Simulation summary

Q: What does r2SCAN+rVV10 with PBEsol's Born charges and ε∞ give for perovskite-phase SrTiO$_3$ with 1 zinc substituted for titanium and 1 oxygen vacancy for every 8 formula units (stress-free P1 cell, most stable ordering found, pseudocubic frame with a ≤ b ≤ c, single-domain state at 0 K, strain held fixed) (remark: this method missed its lab check; a very soft mode makes the permittivity uncertain along one axis; functionals disagree over twofold along one direction; the cell is polar, so this may be a frozen ferroelectric's response; its symmetry isn't settled; omits the quantum motion that keeps real SrTiO3 non-polar)?
A: The isotropic average of the static dielectric tensor is 406, the static dielectric constant ε$_0$ in the a direction is 186, the total (electronic + ionic) dielectric constant along b is 198 and the static permittivity ε$_c$ is 830.

Q: What does r2SCAN+rVV10 give for the reaction Si-O + H2O → Si-OH + H-O of one molecule with one Si-O bond in compacted SiO$_2$ glass (one bond selected for low E$_{product}$, r = 1.64 Å, θ(Si–O–Si) = 123°, nearest neighbors of attacked Si: 4 O, of leaving O: 2 Si) (remark: this method missed its lab check on reaction energies; the glass is a bond-switching model)?
A: The Gibbs free energy of reaction at 25 °C with each gas at 1 bar is -0.35 eV, the Gibbs free energy of reaction at 400 °C with each gas at 1 bar is 0.25 eV and the Gibbs free energy of reaction at 900 °C with each gas at 1 bar is 1.01 eV.

Task: estimate the DFT-r2SCAN result for B at the Σ5 (001) twist boundary in face-centred cubic Rh (area per solute atom of 0.72 nm²) (remark: this method missed its lab check).
Answer: E$_{seg}$ at the most stable segregation site, relative to an interstitial site in bulk Rh (negative if bound) -0.96 eV

Q: What does ωB97X-D3(BJ) give for gaseous Ru(OMe)3⁻ (triplet, anion of: trimethoxoruthenium) (remark: a ground state's spin is unsure)?
A: The Hirshfeld charge on Ru is 0.31 e, the minimum Hirshfeld charge of any OMe ligand is -0.46 e, the most positive Hirshfeld partial charge on a single methoxide ligand is -0.39 e, the Hirshfeld spin population ρ$_{spin}$(Ru) is 1.68, the minimum Hirshfeld spin on an individual OCH₃ fragment is 0.09 and the max. Hirshfeld spin population of one OCH3 group is 0.12.

Q: What does rev-vdW-DF2 give for transfer of one H atom from adsorbed cyclo[CCCHCHCHCH] to the surface, giving cyclo[CCCCHCHCH]*, on the aluminum-terminated (110) facet of Al$_3$Ti (remark: not checked against measurements)?
A: The ΔE$_r$ (each adsorbed species calculated separately) is 0.57 eV.

Q: What does r2SCAN+rVV10 on rescaled r2SCAN geometries give for interstitial H ($\mathrm{H_{i}}$) diffusion in TaN in P-62m, No. 189 (remark: not checked against measurements)?
A: The [001] migration barrier ΔE$_{mig}$ without zero-point vibrational energy (ZPVE) is 2.42 eV and the energy barrier for [001] diffusion with zero-point vibrational energy from r2SCAN is 2.39 eV.

Q: What does transition-state theory on r2SCAN+rVV10 give for the reaction Si-C + HCl → Si-Cl + H-C of one molecule with one Si-C bond in amorphous SiCN:H with a hydrogen content of 39 at.% (simulation cell Si$_{36}$N$_{22}$C$_{28}$H$_{54}$) (local environment of one typical 1.85 Å bond: 1 H, 1 N and 2 C around the attacked Si, 1 H and 3 Si around the departing C, with angles of 106°, 110° and 116° to the bond at the latter) (remark: not checked against measurements; the glass is a bond-switching model; the highest of 2 saddles; rough, as the saddle's unstable mode wasn't resolved; no tunnelling or back reaction)?
A: The log10 of the attempt frequency in s⁻¹ at 25 °C, including the zero-point energy factor is 12.0, the log10 of the first-order rate constant in s⁻¹ at 400 °C for a molecule adjacent to the bond is -5.0, the log10(r/s⁻¹) for the per-bond rate r at 400 °C and an equilibrium gas pressure of 1 bar is -10.6, the log10 of the attempt frequency in s⁻¹ at 400 °C, including the zero-point energy factor is 12.0, the log10 of the first-order rate constant in s⁻¹ at 900 °C for a molecule adjacent to the bond is 2.2 and the log10(r/s⁻¹) for the per-bond rate r at 900 °C and an equilibrium gas pressure of 1 bar is -3.7.

Task: estimate the r2SCAN+rVV10 result for initially bare Mo(110), after adsorbing 10.7 H per nm² (0.84 nm² cell) (remark: from a provisional projection).
Answer: avg. ICOHP (Mo–Mo back bonds, intact), before modification, surface Mo binding 2 added H -2.27 eV and ICOHP_avg,after of retained Mo–Mo back bonds for surface Mo coordinated by 2 added H -2.10 eV

Q: What does transition-state theory on ωB97M-V//r2SCAN+rVV10 give for the reaction O-H* + Hf(OtBu)4 → O-Hf(OtBu)3* + tBuOH (Hf(OtBu)4 = tetrakis(tert-butoxo)hafnium) at a full inhibitor layer of aniline (bound by aniline + OH* → C6H6N* + H2O; 4.2 per nm²), less one molecule per cell, on amorphous HfO$_2$ with 6.7 OH/nm² (lateral cell area 1.19 nm², under 10 Pa of gas) (remark: not checked against measurements; a surface atom is drawn up, over an unknown barrier; an unconfirmed saddle; crowded by its periodic images; one patch of a glass that a learned potential made; with estimated vibrations)?
A: The activation energy of the reaction from the adsorbed state, from the local Arrhenius slope at 250 °C is 1.53 eV and the log10(k/s⁻¹) from the adsorbed state at 250 °C is -3.9.

Task: estimate the rev-vdW-DF2 result for a stack of MoS2, MoS2 and WS2 (bottom to top) in AbA BcB CaC stacking (site letters run upward, cations lowercase and anions uppercase, layers constrained to equal in-plane lattice constants) (remark: not checked against measurements).
Answer: lattice const. 3.166 angstrom, interlayer binding energy per interface 22.57 meV/Å^2, electrostatic potential jump from the vacuum below to the vacuum above -88.8 mV and out-of-plane polarization P_2D (positive upward) -0.786 pC/m

Q: What does RPBE give for ZrB$_2$ in P6/mmm, No. 191 (AlB$_2$ structure, sheared on the (11-22) plane in the [11-2-3] direction, all other stresses zero) (remark: past the first instability in r2SCAN)?
A: The true shear stress at a shear strain of 21% is 32.9 GPa, the true shear stress at a shear strain of 24.5% is 37.0 GPa, the true shear stress at a shear strain of 28% is 40.4 GPa, the true shear stress at a shear strain of 31.5% is 42.7 GPa, the true shear stress at a shear strain of 35% is 43.4 GPa and the true shear stress at a shear strain of 38.5% is 41.9 GPa.

Q: What does optB88-vdW//rev-vdW-DF2 give for Pt(MeCp)(CH3)3 adsorbed on Pt(111) (remark: the same calculation in rev-vdW-DF2 missed its lab check)?
A: The adsorption energy (negative values indicate binding) is -1.49 eV and the formation energy relative to Pt(s), CH$_4$(g) and H$_2$(g) is 8.25 eV.

Q: What does r2SCAN-D4/SMD//B3LYP-D4 give for the aqueous cleavage of the Ge-H bond of Ge(OH)3-H by water (3 further explicit waters, in pure water, an alternative to the lowest path found, direct path with no adduct) (remark: this method missed its lab check; ωB97M-V's barriers for Ge and SiGe are far above those from measured etch rates)?
A: The maximum Gibbs energy rise from the reactants or any minimum to a later transition state at 25 °C is 118.6 kJ mol⁻¹.

Q: What does harmonic transition-state theory on RPBE//rev-vdW-DF2 give for the reaction Nb(Cp)* → Nb* + (Cp)* on Si-terminated NbSi2(10-12) (remark: the surface itself rearranges; a much lower path may exist; DFT didn't follow the whole path)?
A: The log10 of the backward rate constant in site⁻¹ s⁻¹ at 300 °C and unit coverages is 5.1.

Task: estimate the DFT-HSE06 result for the point defect $\mathrm{Ru_{i}}$ in 4H-SiC (most stable configuration of each charge state) (remark: not checked against measurements).
Answer: min eig(P$_{ij}$), elastic dipole tensor, q = -1, E$_F$ − E$_{VBM}$ = 0 (positive for expansion) 22.2 eV, median eigenvalue of P$_{ij}$ for q = -1 and E$_F$ = E$_v$ (positive = lattice expansion) 24.3 eV and maximum eigenvalue of the elastic dipole tensor P$_{ij}$ for q = -1 and E$_F$ = E$_{VBM}$ (positive = expansive) 31.5 eV

Q: What does one-shot HSE06 on r2SCAN+rVV10 orbitals and geometries give for a free-standing (011) slab of polar orthorhombic (Pca21) ZrO$_2$ with 8 cation layers (polar axis: c, adsorbed HCl: 1 per face, cell area: 38 Å²) (remark: this method missed its lab check; it may have no barrier to the lower form; sensitive to the arrangement of H; only metastable; the k-mesh can miss a band edge)?
A: The ionization energy from the bulk VBM at the positive polar surface is 8.10 eV and the bulk-referenced ionization potential of the negatively polarized surface is 9.93 eV.

Q: What does HSE06 (partly with r2SCAN force constants) + T-matrix and Boltzmann transport give for the point defect $\mathrm{W_{Ga}}$ in beta-Ga$_2$O$_3$ in C2/m, No. 12 (octahedral Ga site, +3 charge state, free-carrier scattering neglected, defect concentration 1×10²⁰ cm⁻³, directionally averaged) (remark: the same calculation in r2SCAN missed its lab check on dopants that give free carriers; the defect's scattering is probably a little low; the change in the bonds probably reaches beyond the atoms calculated; probably a little high, from the phonon mesh)?
A: The relative decrease in lattice thermal conductivity κ$_L$ at 300 K is 41 % and the defect contribution to the thermal resistivity at 300 K is 43 m K/kW.

Task: estimate the DFT-PBEsol result for anatase TiO$_2$ co-doped with 1 La and 1 Sb on Ti sites per 8 formula units (lowest-energy config. found, stress σ = 0, s.g. P1, ideal anatase axes a ≤ b) (remark: not checked against measurements; includes local shifts around the defects).
Answer: average polar displacement of Ti along a 0.035 angstrom, mean polar displacement Δ_Ti along b 0.003 angstrom and mean Ti polar displacement ⟨u$_c$⟩ 0.047 angstrom

Task: estimate the ωB97M(2) with measured sublimation enthalpies result for the reaction Ru(acac)2(CO)2(g) + 1/9 (CH3)3CNH2(g) → Ru(s) + Hacac(g) + 16/9 CH3CCH(g) + 2 CO2(g) + 1/9 HCN(g) (Hacac: acetylacetone (enol), acac: acetylacetonate) (remark: the same calculation in ωB97M-V missed its lab check).
Answer: ΔH_298K for the reaction 3.30 eV

Task: estimate the rev-vdW-DF2 result for the P_Si defect in the topmost plane of the Si-terminated (021) surface of ZrSi$_2$ (axes c < a < b).
Answer: signed vertical distance of P above the clean slab's top atoms -0.13 angstrom, P displacement from the ideal lattice site 0.13 angstrom, d$_{min}$(P–Si) 2.27 angstrom, d$_{min}$(P–Zr) 2.75 angstrom, atoms-in-molecules (AIM) charge of phosphorus -1.25 e and largest shift in a host atom's position 0.07 angstrom

Q: What does optB88-vdW//r2SCAN+rVV10 give for an inhibitor layer of methanethiol (bound by MeSH → CH3S* + ½ H2) on bare TiN(100) (1.78 nm² cell) (remark: r2SCAN+rVV10 missed its lab check on layers' densities and losses; its electronic state is in doubt)?
A: The θ$_{sat}$, until sites run out or further molecules gain over 0.9 eV less than the first is 6.2 molecules per nm².

Task: estimate the DD-PBE0 result for an O$_2$_i molecule in a-In-Ga-Zn-O at an In:Ga:Zn atomic ratio of 1:4:1 (next to a void, where at charge 0 it settles as molecular O$_2$ in the triplet state, both O atoms lacking bonds to metal cations) (remark: a learned potential made the glass; not checked against measurements, and a related check on crystals missed; one site in one model).
Answer: transition level ε(2-/0) measured down from the CBM 1.20 eV, transition level ε(-/0) measured down from the CBM 1.18 eV and transition level ε(2-/-) measured down from the CBM 1.21 eV

Q: What does rev-vdW-DF2 give for the O_Si defect in the topmost plane of the Si-terminated (10-12) surface of TaSi$_2$ (off-site relaxation of O)?
A: The signed vertical distance of O above the clean slab's top atoms is 0.32 angstrom, the O displacement from the ideal lattice site is 1.66 angstrom, the d$_{min}$(O–Ta) is 1.94 angstrom, the atoms-in-molecules (AIM) charge of oxygen is -1.06 e and the largest shift in a host atom's position is 0.19 angstrom.

Q: What does r2SCAN+SOC give for LiCu2Ge in Fm-3m (remark: not checked against measurements)?
A: The product of bulk resistivity and electron mean free path, ρ₀λ, for constant mean free path is 9.33 ×10⁻¹⁶ Ω m².